[DFT (r2SCAN)] copper vanadium oxide (CuV6O15) (Fmm2, No. 42) (remark: the magnetic order is undecided): maximum on-site magnetic moment = 0.30 μ_B, magnetization = 0.02 T, modulus of the electron spin polarization P(E_F) = 95 %
[DFT (r2SCAN)] Rh2RuO6 (P42/mnm) (remark: the magnetic order is undecided): magnetization M = 0.00 μB per atom